crystal & space group & functional & remark & undoped Seebeck coefficient (a, 300 K) [μV/K] & undoped Seebeck coefficient (a, 600 K) [μV/K] & undoped Seebeck coefficient (a, 900 K) [μV/K] & undoped Seebeck coefficient (c, 300 K) [μV/K] & undoped Seebeck coefficient (c, 600 K) [μV/K] & undoped Seebeck coefficient (c, 900 K) [μV/K] \\
\hline
SrZnSn & P63/mmc & r2SCAN + SOC & The undoped crystal's own electrons and holes change the coefficient by 10 μV/K or more up to 10²⁰ per cm³ at 300 K, up to 10²⁰ at 600 K and up to 10²⁰ at 900 K, and the second set's often at heavier doping and lower temperature too. Those values, of which some even have their sign reversed, hang on the overlap, and on giving electrons and holes the same relaxation time. r2SCAN can close a real gap. HSE06 gives these bands no gap & -9 & -6 & -2 & -82 & -113 & -130 \\